First-principles data

## Al5Si in Cmmm, No. 65
MACE-MPA-0 (machine-learned potential) results
volume: 16 Å³/atom

## BeHg3S4 in I-42m, No. 121, +0.5% isotropic strain within the (001) plane
PET-OMAD-S (machine-learned potential) results
volume: 22 Å³/atom